1. CsGeI3 (Pnma, orthorhombic): DFT-PBEsol formation energy -1.02 eV per atom
2. AuNaSe (P63/mmc, hexagonal): DFT-r2SCAN (remark: without LO-TO splitting) highest zone-center phonon frequency 152 cm⁻¹
3. MgPbSSe (Pmm2, orthorhombic): PET-OMat-S (machine-learned potential) bulk modulus 34 GPa
4. AlNaCs2Cl6 (Fm-3m, cubic), (001) biaxial strain, ε = -1%: PBE+D3(BJ) volume 26.6 Å³ per atom